First-principles data

[r2SCAN on HSE06 geometries] HfO2 (space group Pca21), Si on Hf's site next to Ti on Hf's site, charge +1, spin 1/2, about C1 symmetry, nucleus: Hf with 7 O at 2.08 to 2.25 Å, 3.64 Å from the atom with the most spin (remark: a lower, rearranged state exists; the electron may be partly the host's own): Voronoi spin population of the atom = -0.001 electrons